{"compound": "HgGeSe", "space_group": "P2_1/m", "method": "r²SCAN+rVV10", "bulk modulus [GPa]": 29}
{"compound": "SrMgSn", "space_group": "Pnma", "method": "DFT-r2SCAN", "bulk modulus [GPa]": 40}
{"compound": "CaMn3Al9", "space_group": "C2/m", "method": "DFT-r2SCAN", "bulk modulus [GPa]": 83}
{"compound": "FeNi4Zn3", "space_group": "P4/mmm", "method": "DFT-r2SCAN", "bulk modulus [GPa]": 165}
{"compound": "Pd2CuAl4", "space_group": "P4/mmm", "method": "DFT-r2SCAN", "bulk modulus [GPa]": 138}
{"compound": "SrHf3N4", "space_group": "R-3m", "method": "DFT-r2SCAN", "bulk modulus [GPa]": 215}
{"compound": "CuIn15Sb8P8", "space_group": "C2", "method": "r²SCAN+rVV10", "bulk modulus [GPa]": 57}
{"compound": "antiperovskite Co3InN", "method": "DFT-r2SCAN", "bulk modulus [GPa]": 215}
{"compound": "Sm6MoO12", "space_group": "R-3", "method": "DFT-r2SCAN", "bulk modulus [GPa]": 148}
{"compound": "SrCaRu2O6", "space_group": "Pmc2_1", "method": "DFT-r2SCAN", "bulk modulus [GPa]": 191}
{"compound": "PrCu2Ge2", "space_group": "I4/mmm", "method": "DFT-r2SCAN", "bulk modulus [GPa]": 106}
{"compound": "YOsB4", "space_group": "Pbam", "method": "r²SCAN+rVV10", "bulk modulus [GPa]": 247}
{"compound": "orthorhombic perovskite sodium metaantimonate", "method": "DFT-r2SCAN", "bulk modulus [GPa]": 150}
{"compound": "CdAl4Sb4S", "space_group": "Imm2", "method": "DFT-r2SCAN", "bulk modulus [GPa]": 55}
{"compound": "Zr7SiO16", "space_group": "P1", "method": "DFT-r2SCAN", "bulk modulus [GPa]": 155}
{"compound": "Sc2PTe", "space_group": "R-3m", "method": "DFT-r2SCAN", "bulk modulus [GPa]": 84}